Computed values

r2SCAN+rVV10 run on β-Si3N4(0001) with 6.0 NH2 and 6.0 NH per nm², reaction N-H* + CoCp2 → N-Co(C5H5)* + CpH (first ligand exchange), 1.50 nm² cell (remark: its electronic state is in doubt) finished: new Co-N bond length in the product = 1.84 Å